Simulation summary

| compound | symmetry | system | method | remark | result |
|---|---|---|---|---|---|
| ScCuSTe | Pmm2 | -3% uniaxial strain along [001], other dimensions held | PBEsol | - | E(ε) − E(0) 5.208 meV/atom; uniaxial stress (tension positive) -2.660 GPa |
| trigonal Au3CdPb | P3m1, No. 156 | ε = -1.5% along [11-20], all other strain components zero | PBEsol | - | density of electronic states g(E) within roughly 0.2 eV on either side of the Fermi level 0.288 states/eV per atom; E(ε) − E(0) 1.984 meV/atom; uniaxial stress (tension positive) -1.802 GPa |
| GeSi5N8 | I-4 | -0.8% biaxial strain in the (001) plane | LDA | doubtful | directional harmonic mean hole mass ⟨1/mh*⟩⁻¹ 1.289 m_0 |
| orthorhombic CdZn3S2Te2 | Cmm2, No. 35 | biaxially strained by +2% in the (010) plane, cell otherwise fixed | r²SCAN | - | mean nearest-neighbour distance 2.499 Å; min. Cd–1NN distance 2.599 Å; longest Cd–X distance (X = first-shell neighbor) 2.787 Å |